r2SCAN+rVV10 predicts that La10Sn6ICl [P-31m] (remark: doubtful: it includes the strain energy of another functional's geometry) has an E_mix (ref. La5Sn3I and La5Sn3Cl, both P63/mcm) of 3.456 meV atom⁻¹.